First-principles data

LC-ωPBE-D3(BJ)/SMD//B3LYP-D4 gives aqueous Si–C hydrolysis by H2O in SiC or SiCO modeled as a Si(OH)F2-CH2SiH3 cluster (associative reaction in pure water with 3 more waters included explicitly) (remark: this method missed its lab check; in ωB97M-V/SMD it lies below a neighboring minimum, so is no barrier from that side) a Gibbs energy of activation Δ‡G for TS1 measured from the isolated reactants (formation of the Si-O bond, 25 °C) of 37.5 kJ mol⁻¹.
ωB97M-V/C-PCM//B3LYP-D4 gives the aqueous cleavage of the Si-O bond of Si(OH)3-OH by water (helped by H3PO4) (3 further explicit waters, etchant at 1 mol/L, associative path) (remark: this method missed its lab check; in ωB97M-V/SMD it lies below a neighboring minimum, so is no barrier from that side) a G_rel of the 1st TS (Si–O formation with 2-fold H transfer, 25 °C, separated reactants as reference) of 94.0 kJ mol⁻¹, a free energy of the hydrogen-transfer transition state TS2 with respect to the isolated reactants at 25 °C of 92.1 kJ mol⁻¹ and a G(TS3, Si-O breaking) − ΣG(isolated reactants) at 25 °C of 70.8 kJ mol⁻¹.
LC-ωPBE-D3(BJ)/SMD//B3LYP-D4 predicts that the Ge-Ge bond-breaking step in germanium etching by aqueous F⁻ (cluster model Ge(GeH3)2(OH)-GeH3) (extra explicit H2O: 3, etchant: 1 mol/L, pathway: direct, no adduct) (remark: this method missed its lab check; no saddle was found, so a constrained structure stands in for it) has a Gibbs free energy of the first transition state (Ge-F bond formation and Ge-Ge bond cleavage) relative to the separated reactants at 25 °C of 139.7 kJ mol⁻¹.
ωB97M-V/C-PCM//B3LYP-D4 gives aqueous hydrolysis of Si(OH)3-OH at the Si–O linkage (associative reaction in pure water with 3 more waters included explicitly) (remark: this method missed its lab check; in ωB97M-V/SMD it lies below a neighboring minimum, so is no barrier from that side) a Gibbs energy of activation Δ‡G for TS1 measured from the isolated reactants (formation of the Si-O bond, 25 °C) of 55.2 kJ mol⁻¹, a G(TS2, 2 H transfers) − G(separated reactants) at 25 °C of 97.8 kJ mol⁻¹ and a ΔG(TS3, 2 H transfers) vs. separated reactants at 25 °C of 97.9 kJ mol⁻¹.
DLPNO-CCSD(T)/CBS//B3LYP-D4 plus ωB97M-V/SMD solvation gives the aqueous oxidation of the Si-H bond of SiH2(GeH3)-H (a cluster model of SiGe) by H2O2 (3 further explicit waters, etchant at 1 mol/L, multistep oxidation) (remark: this method missed its lab check; in ωB97M-V/SMD it lies below a neighboring minimum, so is no barrier from that side) a G_rel of the 1st TS (Si–O formation with 2-fold H transfer, 25 °C, separated reactants as reference) of 116.6 kJ mol⁻¹.
PBE0-D3(BJ)/SMD//B3LYP-D4 predicts that the aqueous cleavage of the Si-Ge bond of SiHF2-GeH3 (a cluster model of SiGe) by HF (3 further explicit waters, etchant at 1 mol/L, associative path) (remark: this method missed its lab check; in ωB97M-V/SMD it lies below a neighboring minimum, so is no barrier from that side) has a Gibbs energy of activation for TS1 measured from the separated reactants (Si-F formation and H transfer, 25 °C) of 28.0 kJ mol⁻¹.
ωB97M-V/SMD//B3LYP-D4 gives the aqueous cleavage of the Si-N bond of SiH2(NH2)-NHSiH3 (a cluster model of hydrogen-rich nitride or polysilazane) by acid hydrolysis with H3O⁺ (3 further explicit waters, etchant at 1 mol/L, associative path) (remark: this method missed its lab check; no saddle was found, so a constrained structure stands in for it) a Gibbs energy of activation Δ‡G for TS1 measured from the isolated reactants (formation of the Si-O bond, 25 °C) of 0.0 kJ mol⁻¹ and a ΔG(isolated reactants → Si–N cleavage TS4) at 25 °C of -24.3 kJ mol⁻¹.
ωB97M-V/SMD//B3LYP-D4 predicts that Hf–O bond cleavage in Hf(OH)3-OHf(OH)3 (a cluster model of HfO2) by H2PO4⁻ in aqueous solution (microsolvated by 3 extra waters, 1 mol/L etchant, metal binds the entering ligand first) (remark: this method missed its lab check; in ωB97M-V/SMD it lies below a neighboring minimum, so is no barrier from that side; includes the metal's uptake of water; the metal may hold too few waters; forms with a further bridge, which can be much lower, were left out) has a Gibbs energy of activation Δ‡G for TS1 measured from the isolated reactants (formation of the Hf-O bond, 25 °C) of -68.1 kJ mol⁻¹ and a free energy of the hydrogen-transfer transition state TS2 with respect to the isolated reactants at 25 °C of -80.8 kJ mol⁻¹.
LC-ωPBE-D3(BJ)/SMD//B3LYP-D4 gives W–O bond cleavage in WO2(OH)-OWO2OH (a cluster model of WO3) by HF2⁻ in aqueous solution (microsolvated by 3 extra waters, 1 mol/L etchant, metal binds the entering ligand first) (remark: this method missed its lab check; in ωB97M-V/SMD it lies below a neighboring minimum, so is no barrier from that side; includes the metal's uptake of water; the metal may hold too few waters; forms with a further bridge, which can be much lower, were left out) a Gibbs energy of activation Δ‡G for TS1 measured from the isolated reactants (formation of the W-F bond, 25 °C) of -32.5 kJ mol⁻¹ and a G(TS3, W-O breaking) − ΣG(isolated reactants) at 25 °C of -39.3 kJ mol⁻¹.
ωB97M-V/C-PCM//B3LYP-D4 gives H3PO4-mediated hydrolytic scission of the Si–O bond in aqueous Si(OH)3-OTi(OH)3 (a molecular model of titanium silicate) (associative pathway, 3 additional explicit waters, etchant concentration 1 mol/L) (remark: this method missed its lab check; in ωB97M-V/SMD it lies below a neighboring minimum, so is no barrier from that side; includes the metal's uptake of water; the metal may hold too few waters; forms with a further bridge, which can be much lower, were left out) a Gibbs energy of activation Δ‡G for TS1 measured from the isolated reactants (formation of the Si-O bond, 25 °C) of 61.0 kJ mol⁻¹.
ωB97M-V/SMD//B3LYP-D4 gives ethylenediamine-assisted hydrolysis of the Si–O bond in SiF3-OSiH3 (SiO2 cluster model) in aqueous solution (associative pathway, 3 additional explicit waters, etchant concentration 1 mol/L) (remark: this method missed its lab check; no saddle was found, so a constrained structure stands in for it; in ωB97M-V/SMD it lies below a neighboring minimum, so is no barrier from that side) a Gibbs energy of activation for TS1 measured from the separated reactants (Si-O formation and H transfer, 25 °C) of 28.0 kJ mol⁻¹.
ωB97M-V/SMD//B3LYP-D4 predicts that the aqueous oxidation of the Si-Si bond of Si(AsH2)(SiH3)(OH)-SiH3 (a cluster model of silicon with arsenic) by H2O2 (3 further explicit waters, etchant at 1 mol/L, multistep oxidation) (remark: this method missed its lab check; in ωB97M-V/SMD it lies below a neighboring minimum, so is no barrier from that side) has a Gibbs energy of activation for TS1 measured from the separated reactants (Si-O formation and H transfer, 25 °C) of 69.5 kJ mol⁻¹.
ωB97M-V/SMD//B3LYP-D4 gives the aqueous cleavage of the Si-N bond of SiH-NH at a corner of the cage Si4(NH)6, whose other corners bear H (a cluster model of silicon nitride) by acid hydrolysis with H3O⁺ (3 further explicit waters, etchant at 1 mol/L, associative path) (remark: this method missed its lab check; no saddle was found, so a constrained structure stands in for it) a Gibbs energy of activation Δ‡G for TS1 measured from the isolated reactants (formation of the Si-O bond, 25 °C) of -2.7 kJ mol⁻¹.
r2SCAN-D4/SMD//B3LYP-D4 gives the aqueous cleavage of the Si-Ge bond of Si(OSiH3)(GeH3)2-GeH3 (a cluster model of SiGe under its native oxide) by OH⁻ (3 further explicit waters, etchant at 1 mol/L, associative path) (remark: this method missed its lab check; in ωB97M-V/SMD it lies below a neighboring minimum, so is no barrier from that side) a Gibbs energy of activation for TS1 measured from the separated reactants (Si-O formation and H transfer, 25 °C) of 31.0 kJ mol⁻¹.
r2SCAN-D4/SMD//B3LYP-D4 predicts that the aqueous cleavage of the Si-Si bond of SiH2F-SiH3 (a cluster model of silicon) by OH⁻ (3 further explicit waters, etchant at 1 mol/L, associative path) (remark: this method missed its lab check; no saddle was found, so a constrained structure stands in for it; in ωB97M-V/SMD it lies below a neighboring minimum, so is no barrier from that side) has a Gibbs energy of activation for TS1 measured from the separated reactants (Si-O formation and H transfer, 25 °C) of 30.8 kJ mol⁻¹.
r2SCAN-D4/SMD//B3LYP-D4 gives the aqueous cleavage of the Si-N bond of Si(SiH3)(NH2)2-NHSiH3 (a cluster model of silicon-rich nitride) by HF (associative pathway, 3 additional explicit waters, etchant concentration 1 mol/L) (remark: this method missed its lab check; in ωB97M-V/SMD it lies below a neighboring minimum, so is no barrier from that side) a Gibbs energy of activation Δ‡G for TS1 measured from the isolated reactants (formation of the Si-F bond, 25 °C) of 5.3 kJ mol⁻¹, a G(TS2, 2 H transfers) − G(separated reactants) at 25 °C of -18.1 kJ mol⁻¹, a Gibbs free energy change at 25 °C from the separated reactants to transition state 4 (H-transfer step) of -32.9 kJ mol⁻¹ and a free-energy change at 25 °C on going from the separated reactants to the sixth transition state (cleavage of the Si-N bond) of -20.3 kJ mol⁻¹.